First-principles data

| compound | symmetry | system | functional | remark | result |
|---|---|---|---|---|---|
| K4HClBr2 | P2/m | - | HSE06 | - | theoretical band gap 4.82 eV |
| InGa5Al2N8 | C222 | - | HISS | - | theoretical widest gap near the Fermi level 3.877 eV; theoretical gap between filled and empty levels 3.877 eV |
| MgSO4 | I41/amd | (110) surface, 11.6 Å film | HSE06 | - | ionization potential 9.25 eV |
| BaAuSn | - | (100)-cut slab, about 10 Å thick (on the ordered crystal's own axes) | WC | - | work function 3.07 eV |
| tetragonal RbF2 | #139 | point defect Ba_Rb, 1 in 8 | HSE06 | - | density of states within about 0.4 eV of the Fermi level 0.771 states/eV per atom |
| cubic Pd7Te | #225 | neutral point defect v_Te, 32-atom cell | HSE12s | - | density of states within about 0.4 eV of the Fermi level 1.019 states/eV per atom |
| CsCl-type NiMn | - | point defect Ta_Ni, 1 in 16 | r2SCAN+rVV10 | - | density of states within about 0.4 eV of the Fermi level 0.437 states/eV per atom; spin polarisation near the Fermi level -24.13 %; net spin moment of the cell 73 μB; largest spin moment on one atom 3.862 μB |
| orthorhombic Mg6Sn5Bi | #71 | (001) facet, 7.2 Å film | LDA | - | theoretical band gap 0.00 eV |
| tetragonal ordered Hf2.5Ti0.5Rh2 | #123 | (101) facet, 9.6 Å film | HSEsol | - | work function 4.13 eV |
| MnTeMoO6 | - | neutral Mn vacancy in a sheet, 36-atom cell | r2SCAN+rVV10 | doubtful | electron affinity 5.98 eV |
| monoclinic TiNiPt2Al2 | #6 | - | PBEsol+DMFT | - | largest lasting moment of a d shell in the paramagnet 0.284 μB; largest instantaneous moment of a d shell 1.612 μB; mass enhancement of the quasiparticles 1.227 |
| monoclinic CdAs4 | #14 | - | MACE-MPA-0 (machine-learned potential) | - | volume 24.9 Å³ per atom |
| monoclinic Ba2Cu2HfS5 | #12 | - | PET-MAD-S 1.6 (machine-learned potential) | - | shear modulus (Hill average) 30.82 GPa; Young's modulus (Hill average) 78.46 GPa; Poisson's ratio (Hill average) 0.273; longitudinal speed of sound in a polycrystal 4.225 km/s; transverse speed of sound in a polycrystal 2.361 km/s; elastic Debye temperature 278.2 K |
| rhombohedral lutetium(III) telluride | #148 | - | HISS | - | theoretical smallest direct gap 2.289 eV |
| tetragonal LaRhGeO | #129 | (101) facet, 11.1 Å film | MACE-MPA-0 (machine-learned potential) | - | surface energy 1.27 J/m² |
| Ca5Ag2Cd | Fmmm | Mg substituting for Ag, 1 in 8 | SevenNet-l3i5 (machine-learned potential) | - | substitution energy 0.85 eV |